{"compound": "near-interface V_N, SiO2 on the polar faces of GaN", "system": "GaN (000-1) N-face against SiO2, interface 2, 3.2 Å into GaN, site bonded to 4 Ga", "method": "r2SCAN meta-GGA", "remark": "one site in one model; not converged with the cell's size; the same calculation in HSE06 missed its lab check", "energy of the +3/+1 transition level relative to the valence-band edge of GaN [eV]": 0.30}
{"compound": "N_O substitutional defect near the Al2O3/GaN(0001) interface", "system": "interface 1: amorphous Al2O3 on the (0001) Ga-terminated face of GaN, site 0.8 Å into the Al2O3, bonded to 2 Al + 1 Ga", "method": "TASK", "remark": "one site in one model; the same calculation in HSE06 missed its lab check", "energy of the +1/0 transition level relative to the valence-band edge of GaN [eV]": 0.20, "energy of the 0/-1 transition level relative to the valence-band edge of GaN [eV]": 0.64}
{"compound": "V_N defect in the interface region of Al2SiO5 on GaN(0001)", "system": "0.8 Å deep in GaN from interface 2, the N-polar (000-1) face of GaN in contact with Al2SiO5, coordinated by 3 Ga and 1 Si", "method": "HSE06 hybrid DFT", "remark": "one site in one model; one charge is only metastable; includes a wider rearrangement of the stack; this method missed its lab check", "energy of the +1/0 transition level relative to the valence-band edge of GaN [eV]": 3.48, "(+1/0) charge transition level below the CBM of GaN [eV]": -0.27, "thermodynamic transition level ε(+1/0) relative to the valence band maximum of amorphous Al2SiO5 [eV]": 4.43, "depth of the (+1/0) defect level below the conduction band edge of amorphous Al2SiO5 [eV]": 1.28, "energy of the +1/-1 transition level relative to the valence-band edge of GaN [eV]": 3.41, "(+1/-1) charge transition level below the CBM of GaN [eV]": -0.20}
{"compound": "Ga dangling bond with three N back-bonds plus an added O atom near the interface between Si3N4 and the polar faces of GaN", "system": "0.6 Å from the Si3N4/Ga-face GaN(0001) interface (interface 1), on the GaN side", "method": "HSE06 hybrid DFT", "remark": "one site in one model; the glass itself may hold the carrier; a lower structure may be missing; the passivant also bonds to other atoms; the defect moves or rebonds away from this site; this method missed its lab check", "energy of the +1/-1 transition level relative to the valence-band edge of GaN [eV]": 0.99}